Simulation summary

At the r2SCAN ΔSCF on r2SCAN+rVV10 geometries level, a surface Zr atom (bonded to 7 O; 1.4 Å below the surface's top heavy atom; one of 3 alike) of bare m-ZrO₂(-111) surface (remark: its lab check passed, but had no case like this; its calibration, in a metal, may not carry over; less sure for a transition metal in a compound) shows a Zr 3d5/2 binding energy (referenced to the vacuum level, calibrated to one measured line) of 186.50 eV.